First-principles data

| Compound | Space group | Functional | λ<sub>ep</sub> |
|---|---|---|---|
| CaSe<sub>3</sub>Y<sub>2</sub> | P-3m1, No. 164 | linear response in r2SCAN | 0.49 |
| TaNb3C4 | Pm-3m | linear response in r2SCAN | 0.99 |